First-principles data

| compound | space group | theory | remark | magnetic moment [μB per atom] |
|---|---|---|---|---|
| WTe2 | Pmn21 | DFT (PBEsol) | - | 0.00 |
| siderite (iron(II) carbonate) | R$\bar{3}$c, rhombohedral | vdW-DF3-opt2 | in its own antiferromagnetic order | 0.00 |
| CeTe3 | Cmcm | revTPSS | in its own antiferromagnetic order | 0.00 |
| Sr2YbNbO6 | P21/c | DFT (PBE) | - | 0.10 |
| NiWO4 | P2/c | optB86b-vdW | in its own antiferromagnetic order | 0.00 |
| perovskite sodium trifluoromanganate | - | MS2 | in its own antiferromagnetic order | 0.00 |
| LiCrGe2O6 | P21/c | DFT (PBEsol) | in its own antiferromagnetic order | 0.00 |
| Ba2GdInSe5 | Cmc21 | DFT (r2SCAN) | - | 0.78 |